Relaxed structures from a DFT study of a C vacancy near the interface of SiO2 on 4H-SiC(1-100)

They can include metastable forms and reference structures, such as a clean host or a free molecule. Learned potentials proposed many of the starting structures, and made any amorphous part.

A periodic cell (C159H8O138Si224), relaxed in HSE06:
529
Lattice="12.3112 10.0772 0 -12.3112 10.0772 0 -0.1149 0.7693 25.09" pbc="T T T"
Si -4.681 5.165 0.194
Si 4.528 5.281 0.189
C -4.543 7.071 0.205
C 7.769 7.077 0.211
C -7.702 7.194 0.163
C 4.61 7.194 0.171
H -9.274 10.031 0.189
H 3.043 10.026 0.191
Si -4.684 15.249 0.196
Si 4.53 15.357 0.183
Si 1.482 5.295 0.335
C 1.494 7.184 0.256
Si 1.482 15.372 0.327
C 1.492 17.262 0.251
Si -1.558 5.145 0.374
C -1.565 7.037 0.382
Si -1.562 15.225 0.368
C -1.566 17.117 0.382
Si 3.028 2.788 1.137
C -3.156 4.541 1.146
Si -9.251 7.764 1.14
Si -6.143 7.771 1.061
Si 3.061 7.762 1.148
Si 6.167 7.772 1.074
Si 3.03 12.863 1.131
C -3.158 14.621 1.142
C -6.234 14.658 1.064
C 6.079 14.654 1.059
Si -3.121 2.697 1.247
Si -0.012 2.65 1.18
C -0.007 4.537 1.196
C 3.037 4.681 1.203
Si -3.096 7.756 1.208
Si -0.027 7.76 1.2
Si 9.217 7.759 1.215
C -9.265 9.632 1.212
C -0.074 9.639 1.21
C 3.048 9.63 1.215
C -6.142 9.655 1.174
C -3.119 9.653 1.194
C 6.172 9.655 1.181
C 9.197 9.655 1.202
Si -0.014 12.726 1.171
Si -6.213 12.772 1.153
Si -3.126 12.776 1.24
Si 6.1 12.768 1.153
C -0.009 14.614 1.186
C 3.038 14.756 1.194
Si -0.027 17.838 1.197
C -0.072 19.717 1.212
C 1.533 2.09 2.049
Si -7.716 10.282 2.035
Si 4.596 10.279 2.039
C -7.759 12.183 2.018
C 1.533 12.165 2.038
C 4.553 12.178 2.014
C -1.563 2.081 2.091
Si -10.808 10.274 2.057
Si -4.646 10.268 2.1
Si -1.588 10.264 2.106
Si 1.503 10.271 2.054
Si 7.669 10.267 2.108
Si 10.728 10.265 2.114
C -4.677 12.164 2.078
C -1.567 12.159 2.08
C 7.637 12.163 2.082
Si -6.198 5.217 2.88
Si -3.128 5.211 2.929
Si 6.11 5.219 2.888
C -6.163 7.116 2.857
C 3.054 7.139 2.937
C 6.144 7.118 2.876
Si -3.131 15.291 2.926
C 3.055 17.216 2.926
Si -0.025 5.202 2.967
Si 3.047 5.253 2.967
C -3.105 7.107 2.955
C -0.023 7.102 2.958
Si -0.026 15.279 2.957
Si 3.048 15.329 2.956
C -3.104 17.186 2.963
C -0.024 17.18 2.954
Si -1.565 2.704 3.85
Si 1.516 2.71 3.832
C -4.665 4.593 3.809
C -1.58 4.591 3.832
C 4.587 4.605 3.822
Si -4.65 7.734 3.813
Si -1.567 7.732 3.839
Si 1.514 7.748 3.841
Si 7.663 7.736 3.826
Si -7.707 7.753 3.787
Si 4.595 7.753 3.812
C -10.808 9.637 3.834
C -7.716 9.642 3.813
C 1.5 9.636 3.832
C 4.595 9.64 3.82
Si -7.74 12.79 3.811
Si -4.66 12.784 3.836
Si -1.57 12.783 3.838
Si 1.515 12.784 3.82
Si 4.573 12.786 3.804
Si 7.654 12.782 3.84
C -4.667 14.672 3.809
C -1.583 14.67 3.821
C 1.514 14.674 3.846
C 4.589 14.677 3.809
Si -1.562 17.811 3.846
Si 1.515 17.826 3.832
C 1.514 4.599 3.862
C -4.645 9.623 3.852
C -1.578 9.621 3.857
C 7.67 9.623 3.861
C 10.74 9.622 3.867
Si -0.028 0.187 4.733
C -0.025 2.084 4.725
Si -9.262 10.265 4.709
Si -6.188 10.264 4.712
Si -3.11 10.259 4.734
Si -0.035 10.264 4.721
Si 3.047 10.259 4.709
Si 6.125 10.263 4.719
Si 9.206 10.259 4.744
C -9.265 12.163 4.716
C -6.198 12.157 4.696
C -3.112 12.157 4.718
C -0.03 12.161 4.708
C 3.045 12.156 4.702
C 6.113 12.155 4.696
C 9.203 12.156 4.726
Si -4.652 5.223 5.59
Si -1.571 5.225 5.61
Si 1.507 5.23 5.637
Si 4.586 5.231 5.602
C -7.716 7.123 5.573
C -4.652 7.114 5.586
C -1.577 7.115 5.605
C 1.504 7.123 5.626
C 4.575 7.127 5.614
C 7.662 7.118 5.6
Si -4.654 15.303 5.591
Si -1.575 15.305 5.598
Si 1.507 15.304 5.618
Si 4.59 15.303 5.585
C -1.566 17.195 5.617
C 1.511 17.198 5.612
Si -0.031 2.71 6.499
Si 3.045 2.714 6.488
C -3.106 4.591 6.486
C -0.037 4.597 6.521
C 3.055 4.608 6.52
Si -6.183 7.741 6.472
Si -3.116 7.741 6.48
Si -0.048 7.745 6.494
Si 3.023 7.747 6.543
Si 6.126 7.743 6.488
C -9.267 9.632 6.485
C -6.183 9.628 6.481
C -3.105 9.629 6.498
C -0.04 9.633 6.49
C 3.038 9.632 6.489
C 6.128 9.629 6.489
C 9.214 9.631 6.511
Si -6.187 12.779 6.462
Si -3.105 12.783 6.489
Si -0.039 12.789 6.477
Si 3.042 12.782 6.469
Si 6.123 12.776 6.463
Si 9.21 12.779 6.498
C -6.189 14.667 6.47
C -3.108 14.673 6.482
C -0.044 14.677 6.495
C 3.055 14.672 6.493
C 6.12 14.664 6.466
Si -3.106 17.821 6.495
Si -0.03 17.821 6.507
Si 3.057 17.819 6.485
C -0.027 19.711 6.506
C -7.72 12.15 7.331
C 4.585 12.147 7.325
C 1.492 12.165 7.343
C -1.559 2.087 7.403
C 1.501 2.094 7.381
Si -10.802 10.269 7.386
Si -7.723 10.255 7.356
Si -4.644 10.259 7.367
Si -1.569 10.269 7.385
Si 1.495 10.274 7.36
Si 4.584 10.252 7.361
Si 7.67 10.259 7.375
Si 10.753 10.266 7.401
C -4.648 12.153 7.352
C -1.564 12.168 7.387
C 7.664 12.151 7.354
C -6.177 7.106 8.24
Si -6.184 15.296 8.237
Si 6.121 15.29 8.233
Si -3.103 5.221 8.264
Si -0.042 5.235 8.307
Si 3.055 5.242 8.313
C -3.131 7.114 8.25
C -0.097 7.117 8.258
C 6.132 7.11 8.252
Si -3.101 15.307 8.26
Si -0.048 15.301 8.277
Si 3.056 15.294 8.278
C -3.101 17.198 8.269
C -0.037 17.193 8.288
C 3.06 17.189 8.268
C 2.982 7.135 8.383
C -4.654 4.583 9.094
Si -7.693 7.72 9.14
Si -4.652 7.738 9.144
C -7.714 9.604 9.119
C -4.635 9.624 9.136
C 4.59 9.599 9.126
C 7.681 9.625 9.146
C 1.468 9.675 9.129
Si -7.711 12.771 9.082
Si -4.646 12.779 9.118
Si 1.486 12.771 9.114
Si 4.589 12.763 9.078
Si 7.664 12.774 9.121
C -4.648 14.667 9.095
C 1.493 14.66 9.141
Si -1.553 2.711 9.19
Si 1.501 2.716 9.158
C -1.578 4.601 9.218
C 1.517 4.633 9.2
C 4.621 4.58 9.169
Si -1.627 7.744 9.155
Si 4.607 7.717 9.167
Si 7.674 7.74 9.155
C -10.808 9.623 9.158
C -1.567 9.639 9.159
C 10.762 9.637 9.179
Si -1.565 12.8 9.171
C -1.583 14.687 9.204
C 4.608 14.655 9.162
Si -1.577 17.823 9.185
Si 1.514 17.813 9.153
Si 1.317 7.81 9.263
C -9.246 12.108 9.918
C 3.045 12.093 9.901
Si -9.247 10.211 10.008
Si 3.037 10.185 9.993
Si 6.124 10.246 9.99
Si -6.182 10.251 9.987
Si -3.101 10.27 10.033
Si 9.218 10.27 10.043
C -6.195 12.134 9.959
C 6.109 12.128 9.95
C -3.113 12.152 10.009
C 9.2 12.152 10.018
C -0.003 2.103 10.115
Si -0.043 10.318 10.055
C -0.026 12.202 10.087
Si -0.015 20.348 10.088
Si -4.654 5.217 10.84
Si -4.634 15.296 10.843
C -7.645 7.093 10.924
C -4.638 7.115 10.926
C 4.732 7.053 10.929
C 7.709 7.119 10.936
Si 1.488 15.297 10.909
C 1.524 17.188 10.927
Si 4.718 5.164 10.984
Si -1.568 5.262 11.015
Si 1.676 5.283 10.993
C -1.646 7.144 10.962
Si -1.579 15.326 11.013
Si 4.652 15.276 10.97
C -1.585 17.221 10.99
Si -0.019 7.848 11.517
Si -9.226 12.716 11.627
Si 3.033 12.746 11.592
C -6.162 9.653 11.747
Si -6.219 12.72 11.718
Si 6.065 12.719 11.703
C 3.038 14.636 11.727
C 3.149 4.491 11.787
C -3.173 4.559 11.783
Si 3.16 7.469 11.794
Si -6.134 7.783 11.82
Si 6.211 7.775 11.837
C 3.016 9.416 11.751
C -9.23 9.545 11.79
C 6.137 9.646 11.754
C -3.092 9.686 11.82
C -0.044 9.672 11.832
C 9.229 9.695 11.83
Si -3.089 12.751 11.78
Si 9.221 12.759 11.788
C -3.166 14.628 11.778
C 6.209 14.597 11.842
Si 3.113 17.749 11.77
Si -0.019 17.829 11.807
Si 0.027 2.775 11.921
C 0.026 4.699 11.907
Si -3.15 7.812 11.86
Si -0.009 12.814 11.913
C -6.056 14.591 11.861
C -0.034 14.712 11.922
Si -3.115 17.893 11.87
C -0.008 19.696 11.881
Si -7.701 10.226 12.65
Si 4.558 10.191 12.617
C -7.756 12.103 12.607
C 1.62 12.086 12.628
C 4.502 12.101 12.565
C -4.681 12.177 12.631
C 7.612 12.185 12.625
C 1.641 2.036 12.658
C -1.549 2.104 12.703
Si -10.731 10.208 12.689
Si 1.553 10.172 12.656
Si -4.655 10.315 12.656
Si 7.649 10.319 12.662
C -1.571 12.157 12.705
Si -1.555 10.287 12.772
Si 10.775 10.3 12.777
O 0.29 7.165 13.001
O -3.616 4.925 13.136
O -3.583 15.003 13.133
O 3.285 16.968 13.219
O 3.478 6.829 13.29
O -0.056 17.165 13.306
O -5.922 7.489 13.449
Si 2.992 15.377 13.431
Si 3.098 5.256 13.485
Si 0.212 5.61 13.54
O 6.426 7.484 13.463
O -3.339 7.556 13.492
Si -5.118 14.5 13.52
Si 7.151 14.504 13.502
O -3.308 17.642 13.501
Si 0.092 15.569 13.608
H -1.629 2.48 13.732
H -1.647 12.553 13.726
O 2.155 2.493 13.943
O 2.12 12.556 13.914
O -4.962 12.888 13.871
O 7.31 12.894 13.862
H -7.667 9.746 14.046
H 4.583 9.75 14.024
Si -8.511 12.777 14.141
Si 3.758 12.807 14.1
O 1.644 5.237 14.175
O -10.566 9.711 14.221
O -4.699 9.714 14.171
O 1.716 9.705 14.198
O 7.62 9.718 14.177
O 1.571 15.294 14.181
Si -4.653 8.089 14.32
Si 7.691 8.093 14.331
O -1.488 9.809 14.34
O 10.822 9.828 14.344
O 4.002 14.432 14.291
O 4.071 4.313 14.374
O -5.703 5.107 14.824
O -0.816 5.365 14.778
O -0.912 15.159 14.801
O -5.62 15.18 14.861
O -8.105 12.091 15.519
O 4.202 12.143 15.476
Si 1.757 8.993 15.643
O 2.781 7.732 15.734
Si 1.776 19.093 15.676
O 2.799 17.827 15.756
O -4.654 7.828 15.914
O 7.701 7.829 15.925
O 0.23 8.514 15.931
Si -1.124 9.415 15.872
Si -1.113 19.543 15.881
O 0.243 18.65 15.979
O -1.183 3.217 16.334
Si -0.887 4.815 16.311
O 5.065 6.39 16.421
Si -0.971 14.754 16.365
Si -6.193 15.231 16.368
Si 6.118 15.234 16.358
O -7.221 6.41 16.461
O -1.285 13.17 16.452
O -2.357 8.697 16.596
O 9.977 8.752 16.63
O 2.286 10.091 16.724
O 11.527 10.801 16.704
Si -8.311 7.528 16.837
Si 3.988 7.516 16.809
O -10.005 10.11 16.758
O -0.777 10.698 16.769
Si -8.081 12.899 16.925
Si 4.206 12.912 16.902
O -6.784 13.835 16.933
O 5.492 13.864 16.949
O 3.01 3.866 17.104
O 0.528 5.014 17.114
O -2.131 5.491 17.079
O -7.671 9.024 17.098
O 4.626 9.015 17.058
O 2.96 13.924 17.091
O 0.451 15 17.14
O -2.193 15.518 17.074
O -4.839 5.252 17.183
Si -3.806 8.363 17.227
Si 8.531 8.375 17.243
O -4.907 15.389 17.283
Si -0.589 2.133 17.388
Si -0.604 12.107 17.461
O 0.955 2.495 17.689
Si 3.597 10.142 17.688
Si -8.698 10.151 17.728
O 0.941 12.5 17.712
Si 1.579 3.983 17.825
Si 1.539 14 17.836
O 4.189 11.638 17.908
Si -3.487 5.539 17.968
O -4.529 9.642 17.965
O 7.77 9.641 17.968
O -8.106 11.646 17.958
Si -3.512 15.623 18.005
O 3.276 7.1 18.209
O 3.272 17.182 18.224
O -3.642 7.14 18.312
O -3.597 17.234 18.331
O -1.28 2.208 18.843
O -1.269 12.202 18.921
O -3.431 4.378 19.114
O -3.431 14.452 19.141
O -9.105 9.596 19.194
O 3.198 9.594 19.159
O 1.847 4.381 19.366
O 1.817 14.411 19.371
Si 3.341 8.022 19.542
Si -4.299 10.213 19.502
Si 8.003 10.217 19.501
Si -8.968 8.019 19.562
O -2.731 9.795 19.642
O 9.571 9.797 19.635
O -4.426 11.874 19.782
O 7.879 11.879 19.771
O -7.494 7.771 20.162
O 4.812 7.785 20.152
Si -3.757 13.342 20.31
Si 8.557 13.346 20.285
Si -1.025 2.196 20.448
O -0.612 8.182 20.362
O -0.611 18.26 20.357
O 2.084 7.634 20.451
O -5.308 9.326 20.469
O 6.999 9.333 20.476
Si -1.031 12.25 20.522
O 2.085 17.704 20.466
Si -1.636 19.477 20.74
Si -1.642 9.389 20.759
O 0.206 3.11 20.942
Si 1.219 4.364 20.854
Si 1.209 14.428 20.868
O -2.394 2.815 21.037
O 11.539 10.757 20.971
O 0.195 13.177 21.001
O 0.401 15.831 21.049
O 0.404 5.759 21.051
Si 0.621 7.366 21.07
Si -6.203 8.079 21.077
Si 6.1 8.083 21.074
O -0.786 10.738 21.055
O -2.405 12.888 21.079
Si 0.616 17.438 21.071
O -5.374 6.694 21.26
O 6.927 6.695 21.251
O -4.521 14.281 21.431
O 7.797 14.279 21.415
O 2.422 4.155 21.955
O -2.625 8.981 21.965
O 9.709 9.003 21.967
O 2.428 14.233 21.951
Si -4.504 5.656 22.166
Si -4.511 15.744 22.167
O -3.066 6.434 22.36
O -3.077 16.532 22.354
O -6.825 8.364 22.534
O 5.48 8.357 22.535
O 0.641 7.905 22.579
O 0.631 17.981 22.58
Si -2.93 7.893 23.084
O -9.377 8.982 23.138
O 2.937 8.983 23.145
Si -2.93 17.99 23.081
Si 2.733 4.515 23.504
Si 2.738 14.591 23.5
Si -7.839 8.94 23.627
Si 4.475 8.937 23.633
O -4.984 5.466 23.718
Si 1.408 8.796 23.664
O -11.553 10.305 23.702
O 0.761 10.303 23.705
O -4.991 15.557 23.719
Si 1.404 18.874 23.659
O 4.082 5.425 23.771
O -7.346 10.502 23.759
O 4.973 10.497 23.763
O 4.088 15.5 23.764
O 1.452 5.425 23.927
O -4.303 8.238 23.924
O 8.008 8.251 23.929
O -1.821 10.949 23.916
O -4.667 10.981 23.882
O 7.651 10.982 23.888
O 10.494 10.953 23.918
O 1.456 15.502 23.92
H -1.628 15.583 24.046
H -1.619 5.499 24.054
O -1.658 8.114 24.068
O -1.661 18.199 24.07
Si -0.329 1.04 24.587
O 2.853 3.271 24.581
Si -0.332 11.114 24.585
Si -6.14 11.199 24.574
Si 6.176 11.196 24.579
Si -3.244 11.287 24.622
Si 9.072 11.288 24.628
O 2.857 13.346 24.575
O -0.091 2.655 24.792
O -0.094 12.73 24.784
O -6.354 12.806 24.766
O 5.963 12.802 24.767
O -3.233 12.906 24.831
O 9.084 12.907 24.838
